DFT results

According to r2SCAN meta-GGA, MoPtGe (Pnma) has a density of 13.23 g/cm³, a mean distance to the nearest neighbour of 2.471 Å, a lattice constant a of 5.976 Å, a lattice constant b of 4.095 Å, a lattice constant c of 7.459 Å and a mean distance from the Mo site to its 15 nearest neighbours of 2.968 Å.
At the r2SCAN meta-GGA level, Ta3HfO8 (I4/mmm, tetragonal) shows a density of 11.34 g/cm³, a mean distance to the nearest neighbour of 2.152 Å, a lattice constant a of 4.999 Å, a lattice constant c of 9.950 Å and a mean distance from the Hf site to its 8 nearest neighbours of 2.187 Å.
At the r2SCAN meta-GGA level, Ta5Ti3 (Im-3m) shows a density of 12.38 g/cm³, a mean distance to the nearest neighbour of 2.837 Å, a lattice constant a of 6.553 Å and a mean distance from the Ti site to its 8 nearest neighbours of 2.837 Å.
According to r2SCAN meta-GGA, LaYCu2Ni2 (P-3m1, trigonal) has a density of 7.001 g/cm³, a mean distance to the nearest neighbour of 2.601 Å, a lattice constant a of 4.129 Å, a lattice constant c of 7.586 Å and a mean distance from the Y site to its 12 nearest neighbours of 2.960 Å.